r²SCAN predicts that Am1 Cr1 O1 S2 (C2/m) has a nearest-neighbour Cr–O distance of 1.96 Å, a nearest-neighbour Am–O distance of 2.30 Å and a nearest-neighbour Cr–S distance of 2.42 Å.
r²SCAN predicts that the strontium rhodium germanide SrRhGe (P2<sub>1</sub>3) has a nearest-neighbour Rh–Ge distance of 2.38 Å and a nearest-neighbour Sr–Rh distance of 3.09 Å.
r2SCAN+rVV10 gives Tl3RhPa2Se6 (C2/m, #12) a nearest-neighbour Rh–Se distance of 2.57 Å, a nearest-neighbour Pa–Se distance of 2.87 Å, a nearest-neighbour Tl–Se distance of 2.94 Å and a NN Tl–Tl separation of 3.39 Å.
r²SCAN predicts that Al1 Ga2 Pd1 Pt2 Zr3 (Amm2) has a nearest-neighbour Pd–Al distance of 2.55 Å, a nearest-neighbour Pd–Ga distance of 2.60 Å, a nearest-neighbour Pt–Al distance of 2.66 Å and a nearest-neighbour Zr–Pt distance of 2.80 Å.